formula & symmetry & theory & Debye temperature ΘD from the average sound velocity [K] \\
\hline
LiCsO & P63/mmc & optB88-vdW & 280.1 \\
SnSiN2O & Cc & PBE & 458.5 \\